DFT results

the reaction CH3OH* + I* → CH3O* + HI* on Mo(110) by RPBE//rev-vdW-DF2 (remark: not checked against measurements) => energy of reaction with all species adsorbed separately 1.08 eV
reaction N2H4* → 2 NH2* on Ru(0001) precovered with 1.3 (EtCp) per nm², 1.59 nm² of surface per periodic cell by RPBE//rev-vdW-DF2 (remark: not checked against measurements) => energy of reaction with all species adsorbed separately -2.08 eV
the reaction SiHI2* → SiHI* + I* on Si-terminated hexagonal MoSi2(10-11) by r2SCAN+rVV10//rev-vdW-DF2 (remark: not checked against measurements; the surface itself rearranges; an adsorbate has partly split) => energy of reaction with all species adsorbed separately -0.70 eV
loss of one Cl atom from adsorbed TaCl5 to the surface, forming TaCl4* and Cl*, on Si-terminated TaSi2(10-12) by r2SCAN+rVV10//rev-vdW-DF2 (remark: this method puts whole depositions too far uphill) => energy of reaction with all species adsorbed separately -0.50 eV
pristine W(110), reaction C5H13O2Si* → C3H7* + C2H6O2Si* at a full inhibitor layer of trimethoxy(propyl)silane (bound by Si(nPr)(OMe)3 → SiC5H13O2* + CH2O* + ½ H2; 2.0 per nm²), cell footprint 1.48 nm² by r2SCAN+rVV10 (remark: this method missed its lab check on layers' densities and losses; the products may lie far above their lowest places) => reaction energy with products adsorbed 1.09 eV
otherwise chlorine-covered, 2×1-reconstructed (001) surface of silicon, reaction CH3* + H* → CH4(g) (recombinative desorption) at the two atoms of one dimer (Si-CH3 and Ge-H), calculated in a cell of 2.36 square nanometers by HSE06-D3(BJ)//r2SCAN+rVV10 (remark: not checked against measurements; other bonds change too; the surface rearranged as it relaxed) => ΔE_rxn (to separated products) 1.69 eV, reaction energy (to the adsorbed products, before desorption) 1.42 eV, ΔE_des (gaseous product) 0.26 eV
a-Ta2O5 with a surface OH coverage of 4.7 per nm², reaction O-H* + Hf(NMe2)4 → O-Hf(NMe2)3* + HNMe2 (Hf(NMe2)4 = tetrakis(dimethylamido)hafnium) at a full inhibitor layer of ethanol (bound by EtOH + OH* → C2H5O* + H2O; 4.7 per nm²), less one molecule per cell,, cell footprint 1.27 nm² by ωB97M-V//r2SCAN+rVV10 (remark: not checked against measurements; one patch of a glass that a learned potential made; the slab has a lower form) => reaction energy to the adsorbed products, relative to the separated reactants -2.46 eV, reaction energy including product desorption, relative to the separated reactants -2.14 eV
the reaction W(CH3)6* → W(CH3)5* + CH3* on Si-terminated tetragonal WSi2(112) by optB88-vdW//rev-vdW-DF2 (remark: this method puts whole depositions too far uphill) => energy of reaction with all species adsorbed separately -1.77 eV
CHNH2* → NH2* + CH* on Rh(111) by optB88-vdW//rev-vdW-DF2 (remark: not checked against measurements) => energy of reaction with all species adsorbed separately -0.41 eV
AlH(CH3)2* + RhCl(PF3)2* → AlH(CH3)2Cl* + Rh(PF3)2* step on the (110) surface of RhAl with mixed Al/Rh termination by RPBE//rev-vdW-DF2 (remark: this method puts whole depositions too far uphill; a bond is so stretched that an adsorbate may be little more than its pieces) => energy of reaction with all species adsorbed separately -0.82 eV
clean vicinal Si(001)-2×1 with rebonded SB steps, reaction BH3(g) → BH2* + H* (dissociative adsorption) at two neighbouring rebonded atoms at a step's foot (bare Si and bare Si), cell cross-section 4.73 nm² parallel to the surface by RPBE//r2SCAN+rVV10 (remark: not checked against measurements; a structure isn't fully relaxed; its electronic state is in doubt; the steps were kept buckled, though a level form with spins is lower in some methods) => ΔE_rxn from the separated reactants to the product -1.66 eV
reaction Co(tmeda)Cl* → Co(tmeda)* + Cl* on Si-terminated CoSi2(111), tmeda: tetramethylethylenediamine by r2SCAN+rVV10//rev-vdW-DF2 (remark: this method puts whole depositions too far uphill) => energy of reaction with all species adsorbed separately -0.41 eV
dissociation of adsorbed SiI3CH2CHCH2 into adsorbed CH2CHCH2 and SiI3 on the Si-terminated NiSi2(111) surface by r2SCAN+rVV10//rev-vdW-DF2 (remark: not checked against measurements) => energy of reaction with all species adsorbed separately -0.73 eV
bare amorphous HfO2, etch step *OH + *OH → *O + H2O(g) (H2O forming from OH and a neighbouring OH; once the site has reacted with 2 HCl), 1.19 nm² cell by ωB97M-V//r2SCAN+rVV10 (remark: not checked against measurements; one patch of a glass that a learned potential made; other bonds change too; the initial surface may have a lower form) => ΔE of reaction to fully separated products, at the best site located 1.31 eV
α-cristobalite SiO2 cut along the (101) plane and hydroxylated to 4.9 Q³ Si–OH groups per nm², etch step (*O)3Zr(OH) + HF(g) + H2O(g) → (*O)3ZrF + H2O(g) + H2O(g) (HF replacing OH, with H2O as the proton's relay; Zr in place of the reacting Si atom), computational cell spanning 1.63 nm² in the surface plane by r2SCAN+rVV10 (remark: not checked against measurements) => energy of reaction for infinitely separated reactants and products -0.51 eV, reaction energy ΔE_r (free reactants to adsorbed products, desorption excluded) -1.66 eV, energy cost of releasing both volatile products from the surface into the gas phase 1.15 eV
reaction Cu(hfac)* + H* → Cu* + Hhfac* on Cu(111), Hhfac: hexafluoroacetylacetone (enol), hfac: hexafluoroacetylacetonate by r2SCAN+rVV10//rev-vdW-DF2 (remark: this method puts whole depositions too far uphill) => energy of reaction with all species adsorbed separately 1.10 eV
non-crystalline Si3N4 with 4.3 surface NH2 and 4.3 surface NH per square nanometer, reaction Hacac → acac* + H* (by O-H scission, opening one of the surface's Si-N bonds; Hacac = acetylacetone (enol)), cell footprint 1.16 nm² by optB88-vdW//r2SCAN+rVV10 (remark: not checked against measurements; its edge-sharing tetrahedra may be unusually reactive; one patch of a glass that a learned potential made; the slab has a lower form) => reaction energy to the adsorbed products, relative to the separated reactants -0.83 eV
glassy phosphosilicate network of composition Si32P4O74 with 0.125 P atoms per Si, reaction P-O + HCl → P-Cl + H-O of one molecule with one P-O bond, single site picked for low TS energy, d(P–O) = 1.58 Å, attacked P coordination 4 O, leaving O coordination 1 P + 1 Si, ∠P–O–Si = 137° by r2SCAN on r2SCAN+rVV10 geometries (remark: the same calculation in r2SCAN+rVV10 missed its lab check on reaction energies; the glass is a bond-switching model) => reaction energy relative to the gas-phase molecule and the pristine glass (negative = exothermic) 0.24 eV
the reaction Al(CH3)Cl* → AlCl* + CH3* on Al/Co-terminated CoAl(110) by optB88-vdW//rev-vdW-DF2 (remark: this method puts whole depositions too far uphill) => energy of reaction with all species adsorbed separately -0.17 eV
otherwise H-covered 4H-SiC(000-1) with bilayer steps, reaction CH3* + H* → CH2* + H2(g) (elimination from an adsorbed fragment; the group's H leaves with the other site's H, and its C atom bonds to that site) at an atom of a step's edge and a top atom bonded to it (Si-CH3 and C-H), 2.62 nm² cell by ωB97M-V//r2SCAN+rVV10 (remark: not checked against measurements) => reaction energy ΔE_r to the isolated products 3.38 eV, reaction energy, final state = products on the surface before desorption 3.30 eV, energy required to desorb the gaseous product 0.08 eV
reaction Al(Me-amd)(C2H5)* → Al(C2H5)* + Me-amd* on Al-terminated RuAl(100), Me-amd: N,N'-dimethylacetamidinate by RPBE//rev-vdW-DF2 (remark: this method puts whole depositions too far uphill) => energy of reaction with all species adsorbed separately 0.07 eV
the reaction CH2NH* → CH2* + NH* on Al/Ir-terminated IrAl(110) by optB88-vdW//rev-vdW-DF2 (remark: not checked against measurements) => energy of reaction with all species adsorbed separately 0.12 eV
amorphous WO3 with 4.1 × 10¹⁴ OH/cm² (model of W native oxide), reaction HfCp2Me2 → Hf(C5H5)2Me* + Me* (HfCp2Me2 = bis(cyclopentadienyl)dimethylhafnium), cell footprint 1.46 nm² by optB88-vdW//r2SCAN+rVV10 (remark: not checked against measurements; one patch of a glass that a learned potential made) => reaction energy to the adsorbed products, relative to the separated reactants -1.78 eV
Ti(NH3)Cl4* → TiCl4* + NH3* on N/Ti-terminated TiN(100) by rev-vdW-DF2 (remark: this method puts whole depositions too far uphill) => energy of reaction with all species adsorbed separately 0.13 eV